Computed values

SnGe5N8 (F-43m) / PET-OMAD-S (machine-learned potential) / ΔE_f: -0.09 eV per atom
Ta4RhIn (I422) / DFT-LDA / ΔE_f: 0.15 eV per atom
Ti2WP2 (P4/mbm) / r2SCAN meta-GGA / ΔE_f: -0.93 eV per atom
GaAl3BN5 (Cm) / SCAN (remark: doubtful: it includes the strain energy of another functional's geometry) / ΔE_f: -1.25 eV per atom
Y3PS2 (C2/c) / MACE-MPA-0 (machine-learned potential) / ΔE_f: -1.94 eV per atom
TiZr8 (P6/mmm) / r2SCAN meta-GGA / ΔE_f: 0.02 eV per atom
Mn2CuC (R-3m) / r2SCAN meta-GGA / ΔE_f: 0.00 eV per atom
Na2SnBr4 (Cmmm) / SCAN+rVV10 / ΔE_f: -1.50 eV per atom
CdTi2C (R-3m) / RPA@PBEsol (remark: doubtful: it includes the strain energy of another functional's geometry) / ΔE_f: -0.60 eV per atom
Mg2Zr4CN (P-3m1) / DFT-LDA (remark: doubtful: it includes the strain energy of another functional's geometry) / ΔE_f: -0.85 eV per atom
Sr2TaO4 (I4/mmm) / HSE06 hybrid DFT (remark: doubtful: it includes the strain energy of another functional's geometry) / ΔE_f: -2.88 eV per atom
ZrSn2 (P6_422) / HSE06 hybrid DFT (remark: doubtful: it includes the strain energy of another functional's geometry) / ΔE_f: -0.47 eV per atom